First-principles data

Calculations on Si2Cl6 on Si-terminated C54-TiSi2(111) with rev-vdW-DF2 yield a zero-point energy change on adsorption of 0.02 eV, a net Bader charge on the adsorbate of -0.08 e, a work function change on adsorption (one adsorbate per 1.36 nm²) of -0.04 eV and a highest harmonic wavenumber of the adsorbate of 581 cm-1. With HSE06-D3(BJ), we obtain for the band of the O-H stretch of OH bonded to Si (2 modes per cell) on amorphous SiO2 with 4.1 OH per nm² (1.5 nm² cell) (remark: one small patch, and a learned potential made the glass) a mean length of the stretching bonds of 0.957 Å. With transition-state theory with Eckart tunneling on ωB97M-V//ωB97X-D3(BJ), we obtain for the gas-phase addition MoO2F2 + SiH4 → Mo(SiH3O)(OH)F2 (remark: not checked against measurements; needs a change of spin, so may be far slower; may be far slower at low pressure; a path in another spin may be far faster) a log10 of the rate constant in cm³ molecule⁻¹ s⁻¹ (100 °C, singlet path, high-pressure limit) of -37.6, a log10 of the rate constant in cm³ molecule⁻¹ s⁻¹ (200 °C, singlet path, high-pressure limit) of -32.6, a log10 of the rate constant in cm³ molecule⁻¹ s⁻¹ (300 °C, singlet path, high-pressure limit) of -29.2 and a log10 of the rate constant in cm³ molecule⁻¹ s⁻¹ (400 °C, singlet path, high-pressure limit) of -26.8. Calculations on a C atom (bonded to O and S, and to 3 Ru of the surface) of intact adsorbed COS on Ru(0001), with a quarter layer of O in hcp hollows (2×2) (coverage 0.99 per nm²) with RPBE ΔSCF on r²SCAN+rVV10 geometries (remark: its lab check passed, but had no case like this; partly dissociated, with a bond stretched by over 18%; at best metastable, as a reacted form is lower) yield a core-level C 1s binding energy (from the Fermi level, calibrated to one measured line) of 285.51 eV. With GGA-PBEsol, we obtain for the [010]-oriented step edge on the aluminum-terminated (100) face of NiAl intermetallic (Pm-3m) (unreconstructed, one layer high, from the vicinal (401) surface with terraces 11.4 Å wide, second lowest-energy edge termination in PBEsol at midway chemical potentials, whose least coordinated atom is Al with 6 neighbours, with 0.5 more Al atoms per period than the crystal and its terraces would have, for the Al atom with 12 neighbours within 2.98 Å) an outward displacement from the bulk site (normal to the vicinal surface) of -0.16 Å and a mean change in its bond lengths from the bulk of -2.0 %. Calculations on wurtzite-structure AlN with 4.17% of its cation sites occupied by Cr (stress-free, one quasi-random Al46Cr2N48 cell, uniform polarization reversal through the layered hexagonal structure) with HSE06 on r²SCAN+rVV10 geometries (remark: not checked against measurements) yield a switching barrier of 189.2 meV per formula unit. Calculations on SiHF(a) → SiH(a) + F(a) on the Ir(211) facet with optB88-vdW//rev-vdW-DF2 (remark: not checked against measurements) yield a reaction energy (each species adsorbed separately) of 0.09 eV. Calculations on ZnEt2 adsorbed on bare TiN(111), ending in Ti (coverage 0.68 per nm², intact) with r²SCAN+rVV10 (remark: the slab's magnetism is unchecked; the slab's magnetism is probably much exaggerated; at best metastable, as a reacted form is lower in r2SCAN+rVV10) yield a deformation energy of the surface of 0.19 eV, a deformation energy of the adsorbate of 4.02 eV, an interaction energy of the deformed adsorbate and surface of -6.80 eV and a nonlocal dispersion term of the adsorption energy of -0.65 eV. With harmonic transition-state theory on rev-vdW-DF2, we obtain for the reaction cyclo[CH2CH2CH2CH2CHCH]* → cyclo[CH2CH2CH2CHCHCH]* + H* on W(110) (remark: this method missed its lab check on barriers) a log10 of the forward rate constant in s⁻¹ (200 °C) of 11.7, a log10 of the forward rate constant in s⁻¹ (300 °C) of 11.9, a log10 of the forward rate constant in s⁻¹ (400 °C) of 12.1, a log10 of the backward rate constant in s⁻¹ (300 °C, per site at unit coverages) of 6.5 and a log10 of the reaction probability per collision from the gas (300 °C) of 0.0. With rev-vdW-DF2//r²SCAN+rVV10, we obtain for the etch step (*Ge)(*GeH)2GeH + H2O(g) + NH3(g) → (*Ge)(*GeH)2Ge(OH) + H2(g) + NH3(g) (H2O replacing H, with NH3 as the proton's relay) on Ge(110), with one H on each top Ge atom (1.36 nm² cell) (remark: r2SCAN+rVV10 missed its lab check on barriers) an activation barrier (from the adsorbed state) of 1.40 eV, a transition-state energy (relative to the separated reactants) of 0.83 eV and a reverse barrier (from the adsorbed products) of 1.24 eV. With PBEsol on r²SCAN geometries, we obtain for an extra Mo atom in amorphous Ta2O5 (charge +4, Fermi level at mid-gap, mean over cells' lowest sites) (remark: not checked against measurements; a learned potential made the glass) a solution energy (against bulk Mo) of -1.05 eV and a solution energy (against a free Mo atom) of -8.17 eV. With r²SCAN+rVV10, we obtain for wurtzite-structure GaN with 33.3% of its cation sites occupied by Sc ((0001) film at 0% biaxial strain, one quasi-random Ga32Sc16N48 cell, uniform polarization reversal through the layered hexagonal structure) (remark: not checked against measurements) a switching barrier of 319.8 meV per formula unit and an energy of the reversed state relative to the start, with the dopants left in place of 0.6 meV per formula unit. Calculations on an O atom (bonded to 3 In and 1 Zn; to 2 In and 1 Zn without the defect; 3.21 Å from the defect) at interstitial H (charge -1; as a hydroxyl; nearest metals Zn at 2.3 Å, Zn at 2.5 Å, Zn at 2.6 Å, In at 2.7 Å and Ga at 3.3 Å) in InGaZnO4 with an amorphous structure with r²SCAN (remark: such values missed their lab check; a learned potential made the glass; it may ionize in a larger cell; metals trap two of the electrons, and in HSE06 such forms are almost never as stable as charge +1) yield a quadrupole coupling C_Q of ¹⁷O of 2.68 MHz and a field-gradient asymmetry η of 0.39. Calculations on the surface reaction *BH → *B + *H on the Mo(110) surface already carrying 23.2 boron atoms per nm² (1.12 nm² cell) with RPBE//rev-vdW-DF2 yield an activation barrier from the adsorbed reactant of 0.13 eV, a reverse activation barrier from the separately adsorbed products of 0.55 eV and an energy of the transition state less that on the clean surface, both relative to the gas of -0.85 eV. Calculations on wurtzite AlN with 8.33% Zn and 8.33% Zr on the cation sublattice ((0001) film at -1% biaxial strain, one quasi-random Al40Zn4Zr4N48 cell, single domain) with r²SCAN+rVV10 (remark: not checked against measurements) yield a piezoelectric constant e33 of 1.56 C/m², a piezoelectric constant e31 of -0.72 C/m², a piezoelectric constant e15 of -0.41 C/m² and a piezoelectric constant e31,f of a clamped film of -1.26 C/m². With r²SCAN, we obtain for Al/Cu-terminated Pmmn Cu3Al(010) with a flat, clean surface (primitive surface cell, with the a axis shorter than b) (remark: not checked against measurements) a fraction of electrons reflected into another band of 0.11. Calculations on one potassium atom on an unsupported 1T-phase SnS2 monolayer with one sulfur vacancy on the upper side with HSE06+rVV10 on r²SCAN+rVV10 geometries (remark: not checked against measurements) yield a barrier to pass through the sheet from where it lands (from above) of 2.17 eV and a barrier to pass through the sheet from where it lands (from below) of 2.51 eV. With r²SCAN+rVV10, we obtain for Ag_2/θ-TaN(0001) with 1 ML NH occupying the next N sites (lowest form found, unreacted with the surface) (remark: this method missed its lab check; the program warned about an electronic state; the slab's magnetism may be an artefact; an idealized termination) a binding energy per atom against isolated adatoms (positive if bound) of 0.84 eV, an energy to detach one atom as an isolated adatom of 1.68 eV, an energy per atom relative to the bulk metal of 1.80 eV and a binding energy per atom against free atoms (positive if bound) of 1.37 eV. Calculations on the gas-phase dissociative electron attachment e⁻ + TiCl3I → TiCl3⁻ + I with CCSD(T)//ωB97X-D3(BJ) (remark: not checked against measurements; some of this molecule's thresholds have a large triples correction) yield a thermochemical threshold energy at 0 K of 0.53 eV. With HSE06-D3(BJ)//r²SCAN+rVV10, we obtain for the etch step *Hf + *OH + HBr(g) → *Hf-Br + H2O(g) (HBr turning OH into H2O) on aminated monoclinic HfO2(001) with 3.8 nm⁻² of bridging NH2 and 3.8 nm⁻² of bridging OH (1.06 nm² cell) (remark: not checked against measurements; the surface is metastable, as it has a lower form) an adsorption energy before reaction (negative if bound) of -0.38 eV. Calculations on the gas-phase reaction CrCp2 → CrCp + Cp with r²SCAN-D4//PBE0-D3(BJ) (remark: not checked against measurements; a ground state's spin is unsure) yield a bond dissociation enthalpy at 298 K of 393.1 kJ/mol. Calculations on the transition state for the gas-phase ligand-exchange reaction SiCl(CH3)3 + SiH2Cl2 → SiCl2(CH3)2 + SiH2ClCH3 (singlet path) with ωB97X-D3(BJ) yield a Si-C distance (breaking bond) of 2.11 Å, a Si-C Mayer bond order (breaking bond) of 0.59, a Si-Cl distance (breaking bond) of 2.42 Å, a Si-Cl Mayer bond order (breaking bond) of 0.55, a Si-Cl distance (forming bond) of 2.52 Å and a Si-Cl Mayer bond order (forming bond) of 0.48. Calculations on the aqueous cleavage of the Sn-O bond of Sn(OH)3-OSn(OH)2CH3 (a cluster model of a tin-oxo resist) by water (3 further explicit waters, in pure water, hydrolysis) with ωB97M-V/C-PCM//B3LYP-D4 (remark: this method missed its lab check; includes the metal's uptake of water; the metal may hold too few waters; forms with a further bridge, which can be much lower, were left out) yield a Gibbs energy of the reactant complex relative to the separated reactants (25 °C) of -53.8 kJ/mol, a Gibbs energy of the transition state relative to the separated reactants (Sn-O breaks, 25 °C) of -13.8 kJ/mol and a Gibbs energy of the product complex relative to the separated reactants (25 °C) of -14.8 kJ/mol. Calculations on the formation of adsorbed EtCp and SiI2 from adsorbed cyclo[C(CH2CH3)(SiI2)CHCHCHCH] on CsCl-type RuSi(110) terminated by both ruthenium and silicon with optB88-vdW//rev-vdW-DF2 (remark: the same calculation in rev-vdW-DF2 missed its lab check) yield an activation barrier from the adsorbed reactant of 1.13 eV.